Simulation summary

Q³ α-cristobalite SiO2(101) surface (4.9 SiOH nm⁻²), band of the Zr-N stretch of N bonded to two C and Zr (mixed with the rock of CH3 bonded to N; the higher in wavenumber of 2 such; one mode per cell) at the reacting site after the step O-SiMe3* + ZrCp(NMe2)3 → O-Zr(C5H5)(NMe2)2* + SiMe3(NMe2) (earlier: SiMe3(NMe2) binds at O-H and loses NMe2 as HNMe2), cell area 1.6 nm² | rev-vdW-DF2 (remark: such values missed their lab check in r2SCAN+rVV10; the product may have lower forms) | harmonic frequency ω: 532 cm⁻¹